Calculated properties

CaRu2O6 (P-31m) | DFT-PBEsol | average volume per atom 12 Å³/atom
AlBNP (Pmc2_1, No. 26), O(N) center, substituted fraction x = 1/8 | DFT-PBEsol | substitutional energy -1.0 eV
strontium indium gallium sulfide (Sr2InGa3S8) (P222, No. 16) | DFT (r2SCAN) | photon energy at which the absorption coefficient reaches 10 μm⁻¹ 3.855 eV | R(589 nm) 17.36 % | real part of the complex refractive index at 589 nm 2.428 | absorption index k at 589 nm 0.000 | real part of the complex refractive index at 193 nm 2.703 | absorption index k at 193 nm 1.912
rock-salt BiY (Fm-3m, No. 225) | hybrid DFT (HSE06) | average volume per atom 31 Å³/atom